DFT results

With r2SCAN with HSE06 band edges, we obtain for Zn on Cd's site in Cd2ZnS3 in Imm2 (in the growth that favours it most) a formation energy (charge +2, Fermi level at VBM) of 0.92 eV and a formation energy (charge 0, Fermi level at VBM) of 0.05 eV.
Calculations on an interstitial H atom (H_i) in orthorhombic AuLaBaTeSe2 in Cmcm, orthorhombic with r2SCAN+rVV10 with HSE06 band edges yield a charge-state transition level (+/−) referenced to the VBM of 0.87 eV and a charge-state transition level (+/−) under the CBM of 0.89 eV.
Calculations on the (101) facet of tetragonal B2AsP in I-42d, tetragonal (terminated by half a layer of B over As, from the bulk band edges) with DFT-HSE06 yield an EA of 3.54 eV.
With DFT-r2SCAN, we obtain for the (0001) facet of hexagonal ZnMg2LaP3 in P6_3/mmc, hexagonal (terminated by half a layer of ZnP over Mg, from the bulk band edges) an IP of 4.29 eV.
With DFT-r2SCAN, we obtain for the (11-20) surface of CuCrSe2 in R3m (ending in CuCrSe2 over CuCrSe2) a surface energy σ of 0.59 J m⁻².
With r2SCAN with HSE06 band edges, we obtain for Cu replacing Hf (CuHf) in orthorhombic ZrHfO4 in Cmmm, orthorhombic a free-to-bound emission linewidth at 300 K (electron capture in charge state -1) of 0.62 eV.
With r2SCAN+rVV10 with HSE06 band edges, we obtain for InGa3As4 in P-43m a p-type pinning energy E_pin(p) − E_VBM of -0.71 eV and an n-type doping limit below the CBM of -0.61 eV.
With r2SCAN with HSE06 band edges, we obtain for a N vacancy (VN) in monoclinic La5O2NS4 in C2/m, monoclinic (remark: further charges may be stable) a free-to-bound emission linewidth at 300 K (electron capture in charge state +3) of 0.42 eV.
With DFT-r2SCAN, we obtain for the (22-1) surface of Ba(O2)3 in C2/c (ending in O over half a plane of O, 2 O, half a plane of O and BaO, from the bulk band edges) an EA of 4.48 eV.
With r2SCAN+rVV10 with HSE06 band edges, we obtain for an Al vacancy (VAl) in monoclinic Al2Te5 in C2/m, monoclinic (in the growth that favours it most) (remark: further charges may be stable) a formation energy (charge +3, Fermi level at VBM) of 0.96 eV, a formation energy (charge +2, Fermi level at VBM) of 0.88 eV, a formation energy (charge +1, Fermi level at VBM) of 0.54 eV, a formation energy (charge -1, Fermi level at VBM) of 1.61 eV, a formation energy (charge -2, Fermi level at VBM) of 2.12 eV and a formation energy (charge -3, Fermi level at VBM) of 3.12 eV.
Calculations on F replacing O (FO) in trigonal PbAs2O6 in P-31m, trigonal with r2SCAN with HSE06 band edges yield a charge-state transition level (+/−) referenced to the VBM of 2.77 eV and a charge-state transition level (+/−) under the CBM of 1.09 eV.
With r2SCAN+rVV10, we obtain for the (001) facet of orthorhombic ScSr2GeSe5 in Cmc2_1, orthorhombic (terminated by Sr over Se and, on the other side, terminated by Se over Sr, Se and Ge) a surface energy γ̄ (mean of top and bottom surfaces) of 0.73 J m⁻² and a half the trace of the mean surface stress tensor (tensile positive) of 0.3 N/m.
With DFT-HSE06, we obtain for the (001) facet of monoclinic Sc2Te3 in P2_1/m, monoclinic (terminated by Te over Sc, from the bulk band edges) an EA of 5.65 eV.
Calculations on Ta replacing Hf (TaHf) in orthorhombic HfO2 in Pca2_1, orthorhombic with DFT-r2SCAN (remark: some electrons of Ta_Hf(-3) may be the host's own; some electrons of Ta_Hf(-4) may be the host's own) yield a charge-state transition level (3−/4−) referenced to the VBM of 4.70 eV.
Calculations on an interstitial Al atom (Al_i) in tungstenite (WS2) in P6_3/mmc, hexagonal (in the growth that favours it most) with r2SCAN+rVV10 with HSE06 band edges (remark: further charges may be stable) yield a formation energy (charge +3, Fermi level at VBM) of 1.96 eV, a formation energy (charge +2, Fermi level at VBM) of 2.00 eV, a formation energy (charge +1, Fermi level at VBM) of 2.40 eV and a formation energy (charge 0, Fermi level at VBM) of 3.90 eV.
Calculations on the (001) surface of BaAgAuBi2 in P21/m (ending in Ba over Bi and, on the other side, ending in Ag over 2 Bi) with r2SCAN+rVV10 yield a surface energy γ̄ (mean of top and bottom surfaces) of 0.74 J m⁻² and a half the trace of the mean surface stress tensor (tensile positive) of 0.0 N/m.